With r2SCAN ΔSCF on r2SCAN+rVV10 geometries, we obtain for a surface W atom (bonded to 10 W, and to C and Al of the adsorbate; 0.1 Å above the adsorbate-free surface's top heavy atom) beside the adsorbed product of the step AlHMe2 → AlMe2* + H* on bare W(110) (coverage 0.88 per nm²) (remark: its lab check passed, but had no case like this; the product may have lower forms) a core-level W 4f7/2 binding energy (from the Fermi level, calibrated to one measured line) of 31.26 eV, a core-level W 4f7/2 binding-energy shift (relative to the substrate's own line) of -0.13 eV, an initial-state part of the W 4f7/2 shift (relative to the substrate's own line) of 0.06 eV and a final-state (screening) part of the W 4f7/2 shift (relative to the substrate's own line) of -0.19 eV.